formula	system	theory	remark	result
AlN (aluminium nitride)	defect pair of a C dopant on a N site and a N-site vacancy (C_N–V_N), charge +3, spin 1/2, about Cs symmetry, nucleus: N with 4 Al at 1.88 to 1.92 Å, 3.08 Å from the atom with the most spin, mean of 2 alike	hybrid DFT (HSE06)	-	PAW-sphere p spin population of the atom 0.046 electrons
indium-doped Al0.75Sc0.25N, hexagonal BN-like polymorph with planarity enforced, 4.17% cation-site doping	stress-free, one quasi-random Al34Sc12In2N48 cell	HSE06 on r2SCAN+rVV10 geometries	not checked against measurements	energy difference from the wurtzite phase, E − E_wurtzite 140.1 meV per formula unit
defect of charge +2 consisting of holes self-trapped as a peroxide in an amorphous oxide of indium, gallium and zinc in the atomic ratio 1:2:1	on atoms within a few Å of an O site at the top of the valence band, originally bonded to Ga at 1.78 Å, Zn at 1.96 Å, In at 2.02 Å	DD-PBE0	a learned potential made the glass; not checked against measurements, and a related check on crystals missed; a single hole may be bound too weakly; one site in one model; includes a lasting rearrangement of the glass	effective correlation energy U_eff -0.67 eV
the gas-phase dissociative electron attachment e⁻ + WH2F3 → WH2F2 + F⁻	-	PBE0-D3(BJ)//ωB97X-D3(BJ)	not checked against measurements; a ground state's spin is unsure	thermochemical threshold at 0 K 1.46 eV
vapor-phase conversion of ZrCl4 and Si2H6 into ZrHCl3 and SiH3SiH2Cl by exchange of ligands	-	PW6B95-D3(BJ)//ωB97X-D3(BJ)	not checked against measurements; the saddle lies below the separated products	Δ‡H at 298 K (singlet PES, referenced to separated reactants) 98.7 kJ/mol
methylated amorphous SiO2 (a model of SiOCH), with 2.8 Si-CH3 and 1.4 OH per nm²	reaction C-H* + RuO4 → C-(RuO4·H)*, 1.45 nm² cell	rev-vdW-DF2//r2SCAN+rVV10	r2SCAN+rVV10 missed its lab check on barriers; a lower, reacted state exists; one patch of a glass that a learned potential made; the slab may have a lower form	barrier height measured from the adsorbed state 1.30 eV
Co(CH3C(O)CHC(CH2)O)* on Co(0001)	-	rev-vdW-DF2	-	net QTAIM charge on the adsorbate -0.98 e; ΔΦ_ads at an area of 0.85 nm² per adsorbate -0.71 eV; wavenumber of the stiffest harmonic adsorbate mode 3082 cm^-1
reaction C2H2* → 2 CH* on Si-terminated tetragonal MoSi2(112) precovered with 7.3 Si per nm²	1.24 nm² cell	RPBE//rev-vdW-DF2	not checked against measurements; the surface itself rearranges; the layer rearranges into a lower form than its reference; the search may have missed a lower arrangement of the layer	reaction energy for separately adsorbed reactants and products 0.51 eV
amorphous InGaZnO4 (cooled at 270 K/ps)	O atom (bonded to 3 In and 1 Zn; 3.88 Å from the defect) at interstitial H (charge +1; as a hydroxyl; nearest metals Zn at 2.3 Å, In at 2.6 Å, Ga at 2.6 Å, Zn at 2.7 Å and In at 3.0 Å)	HSE06 on r2SCAN geometries	such values missed their lab check; a learned potential made the glass	nuclear quadrupole coupling constant C_Q of ¹⁷O 3.27 MHz
hydrogen-terminated Si(001)-2×1 surface with one gallium atom just beneath the reaction site	reaction H* + H* → H2(g) (recombinative desorption) at neighbouring atoms of two dimers in one row (Si-H and Si-H), 2.36 nm² cell	HSE06-D3(BJ)//r2SCAN+rVV10	r2SCAN+rVV10 missed its lab check on barriers; its electronic state is in doubt	E_a 1.88 eV; ΔE‡_rev (adsorbed products) 0.63 eV
dissociation of adsorbed MoO(OH)Cl2 into adsorbed MoO2Cl2 and H on Mo(321)	-	rev-vdW-DF2	this method puts whole depositions too far uphill	reaction energy for separately adsorbed reactants and products -0.85 eV
Mo(110)/a-Al2O3/Mo(110) MIM structure with 6.2 added oxygen atoms per nm²	Al atom (bonded to 5 O at 1.77 to 1.97 Å; 5.0 Å into the amorphous Al2O3 from the electrode's outer plane) in a stack	r2SCAN ΔSCF	atoms' shifts narrowly missed their lab check; one small model of the interface; the stack has a lower, rebuilt form; the oxide's binding energies are probably too high	E_B(Al 2p) relative to E_F, calibrated to one measured peak 75.81 eV